DFT results

formula	symmetry	theory	remark	enthalpy of mixing ΔH_mix from the R3 end members MgZnGe2O6 and MgZnSi2O6 [meV per atom]
MgZnSiGeO6	R3, No. 146	PBEsol+U	doubtful: it includes the strain energy of another functional's geometry	6.931